DFT results

WPI [P6₃mc, no. 186] was studied in PBE+D3(BJ), where its near-Fermi-level density of states (DOS, window half-width ≈ 0.2 eV) equals 0.223 states/eV per atom, its G_VRH equals 64.05 GPa, its Young's modulus E in the Hill approximation equals 150.2 GPa, its elastic stiffness constant C11 equals 186.3 GPa, its elastic stiffness constant C12 equals 36.50 GPa and its elastic stiffness constant C13 equals 23.01 GPa.
Within r²SCAN, N substituting for O (site 1 of 2) in Ti3NiO6 [R3] (16.7% N) is found to have a net spin magnetisation per cell of 1 μ_B and a largest on-site spin moment of 1.100 μ_B.